Calculated properties

amorphous InGaZnO4 of low density (5.24 g/cm³), O atom (bonded to 1 In, 2 Ga and 1 Zn; 3.48 Å from the defect) at interstitial H (charge -1; as a hydroxyl; nearest metals Zn at 2.4 Å, Zn at 2.4 Å, Ga at 2.6 Å, In at 2.9 Å and In at 3.5 Å) by HSE06 on r2SCAN geometries (remark: such values missed their lab check; a learned potential made the glass; it may ionize in a larger cell; metals trap two of the electrons, and in HSE06 such forms are almost never as stable as charge +1) => quadrupole coupling C_Q of ¹⁷O -3.68 MHz
amorphous 5:1:6 indium-gallium-zinc oxide, O atom (bonded to 2 In and 2 Zn at 1.99 to 2.19 Å), defect-free quenched configuration #3 by HSE06 on r2SCAN geometries (remark: such values missed their lab check; a learned potential made the glass; the sign means little, as η is near 1) => quadrupole coupling C_Q of ¹⁷O 3.45 MHz
amorphous 2:2:1 indium-gallium-zinc oxide, O atom (bonded to 2 In and 1 Ga; 2.90 Å from the defect) at interstitial H (charge -1; as a hydroxyl; nearest metals In at 2.6 Å, Ga at 2.7 Å, In at 2.8 Å, In at 2.9 Å and In at 2.9 Å) by DFT (r2SCAN) (remark: such values missed their lab check; a learned potential made the glass; the structure isn't a minimum in HSE06; metals trap two of the electrons, and in HSE06 such forms are almost never as stable as charge +1; includes a lasting rearrangement of the glass) => quadrupole coupling C_Q of ¹⁷O 4.84 MHz, field-gradient asymmetry η 0.35
amorphous 1:1:4 indium-gallium-zinc oxide, O atom (bonded to 2 Ga and 2 Zn; to 2 Ga and 1 Zn without the defect; 2.80 Å from the defect) at an O vacancy holding one H (charge -1; as H on metal; the missing O was bonded to 1 In, 1 Ga and 2 Zn; nearest metals Zn at 1.6 Å, In at 1.6 Å, Zn at 2.1 Å, Zn at 2.4 Å and Ga at 2.9 Å) by HSE06 on r2SCAN geometries (remark: such values missed their lab check; a learned potential made the glass; it may ionize in a larger cell; metals trap two of the electrons, and in HSE06 such forms are almost never as stable as charge +1) => quadrupole coupling C_Q of ¹⁷O 3.39 MHz